Computed values

Ta3S4 (P63/m) | r2SCAN | ρ: 8.30 g/cm³ | E_compound − E_competing phases: 21 meV atom⁻¹ | cohesive energy per atom: 6.24 eV per atom | density of states at the Fermi level: 0.44 per eV per atom
Cu2Ga2TeSe3 (C2) | r2SCAN+rVV10 | ρ: 5.74 g/cm³ | E_compound − E_competing phases: 14 meV atom⁻¹ | cohesive energy per atom: 3.59 eV per atom
LaZr4N4 (I4/m) | r2SCAN | ρ: 7.03 g/cm³ | E_compound − E_competing phases: 123 meV atom⁻¹ | cohesive energy per atom: 6.71 eV per atom | density of states at the Fermi level: 0.41 per eV per atom
anti-Th3P4-type La4Sb3 | r2SCAN | ρ: 6.65 g/cm³ | E_compound − E_competing phases: 8 meV atom⁻¹ | cohesive energy per atom: 4.67 eV per atom | density of states at the Fermi level: 1.18 per eV per atom